Computed values

Sn<sub>2</sub>Se<sub>3</sub> [Pnma] by r²SCAN+rVV10 => density 5.84 g/cm³, energy above competing phases 6 meV/atom, cohesive energy 3.46 eV/atom
Rh<sub>2</sub>GaAs [Pmc2<sub>1</sub>] by r²SCAN+rVV10 => density 9.66 g/cm³, cohesive energy 5.02 eV/atom, states at Fermi level 0.409 per eV per atom
Hf<sub>3</sub>Te<sub>2</sub>O<sub>12</sub> [Ia-3d] by DFT-r2SCAN => density 8.31 g/cm³, energy above competing phases 149 meV/atom, cohesive energy 5.72 eV/atom
Ca<sub>15</sub>MgIn<sub>31</sub>AlO<sub>64</sub> [R3m] by DFT-r2SCAN => density 5.52 g/cm³, energy above competing phases 29 meV/atom, cohesive energy 4.86 eV/atom
Cs2K2Ba5O7 [P-3m1] by r²SCAN+rVV10 => density 5.10 g/cm³, energy above competing phases 27 meV/atom, cohesive energy 4.35 eV/atom
CaNd<sub>2</sub>Os<sub>3</sub>Si<sub>9</sub> [Cmmm] by DFT-r2SCAN => density 6.76 g/cm³, energy above competing phases 150 meV/atom, states at Fermi level 0.47 per eV per atom
SrSn<sub>2</sub>S<sub>3</sub> [Imm2] by r²SCAN+rVV10 => density 4.52 g/cm³, energy above competing phases 69 meV/atom, cohesive energy 4.11 eV/atom
MgAl<sub>2</sub>SiN<sub>4</sub> [Pmn2<sub>1</sub>] by r²SCAN+rVV10 => density 3.22 g/cm³, energy above competing phases 4 meV/atom, cohesive energy 5.71 eV/atom
Sr7CrTa4V4O24 [P1] by r²SCAN+U => density 6.65 g/cm³
HgCd2ZnO4 [Pc] by DFT-r2SCAN => density 7.51 g/cm³, energy above competing phases 97 meV/atom, cohesive energy 2.98 eV/atom
NaBaBi(BO<sub>3</sub>)<sub>2</sub> [R-3] by r²SCAN+rVV10 => density 5.46 g/cm³, cohesive energy 5.61 eV/atom
Sc<sub>3</sub>Zr<sub>7</sub>Mo<sub>2</sub>N<sub>12</sub> [C2/m] by DFT-r2SCAN => density 6.80 g/cm³, cohesive energy 6.80 eV/atom, states at Fermi level 0.224 per eV per atom
NaSr<sub>15</sub>Ir<sub>8</sub>Ta<sub>8</sub>O<sub>48</sub> [R3] by DFT-r2SCAN => density 8.41 g/cm³, energy above competing phases 13 meV/atom, cohesive energy 6.20 eV/atom, states at Fermi level 0.24 per eV per atom
SnF3 [Fm-3m] by DFT-r2SCAN => density 3.54 g/cm³, cohesive energy 4.04 eV/atom
Tb<sub>2</sub>Hf<sub>2</sub>O<sub>7</sub> [Ama2] by DFT-HSE06 => density 9.16 g/cm³, energy above competing phases 27 meV/atom
LiTaO<sub>3</sub> [P-1] by DFT-r2SCAN => density 6.74 g/cm³, cohesive energy 6.47 eV/atom; vs measured: LiTaO3 (R3c): density = 7.4564 g/cm³ (single crystal)
Ag<sub>2</sub>CdGeTe<sub>4</sub> [I-42m] by r²SCAN+rVV10 => density 5.98 g/cm³, energy above competing phases 12 meV/atom, cohesive energy 2.88 eV/atom
stannite Cu<sub>2</sub>HgGeTe<sub>4</sub> [I-42m] by r²SCAN+rVV10 => density 6.71 g/cm³, energy above competing phases 1 meV/atom, cohesive energy 3.01 eV/atom, states at Fermi level 0.03 per eV per atom; vs measured: density = 6.743 g/cm³ (tetragonal, calculated from X-ray cell)
Zr<sub>8</sub>B<sub>6</sub>N<sub>4</sub>Te [P-6m2] by DFT-r2SCAN => density 6.98 g/cm³, energy above competing phases 77 meV/atom, cohesive energy 6.84 eV/atom, states at Fermi level 0.13 per eV per atom
NaInTe<sub>2</sub> [Ibam] by r²SCAN+rVV10 => density 5.27 g/cm³, cohesive energy 2.93 eV/atom
La4Si3 [I-43d] by r²SCAN+rVV10 => density 5.28 g/cm³, energy above competing phases -13 meV/atom, cohesive energy 5.25 eV/atom, states at Fermi level 0.03 per eV per atom
scheelite-type BaMoO<sub>4</sub> by DFT-r2SCAN => density 4.91 g/cm³, energy above competing phases -116 meV/atom, cohesive energy 5.93 eV/atom; vs measured: density = 4.975 g/cm³ (scheelite)
Ca<sub>2</sub>PbO<sub>4</sub> [Fd-3m] by DFT-r2SCAN => density 5.51 g/cm³, energy above competing phases 86 meV/atom, cohesive energy 4.90 eV/atom
Hg<sub>2</sub>Ni<sub>2</sub>O<sub>7</sub> [Fd-3m] by DFT-r2SCAN => density 8.92 g/cm³, energy above competing phases 147 meV/atom, cohesive energy 3.23 eV/atom, states at Fermi level 0.34 per eV per atom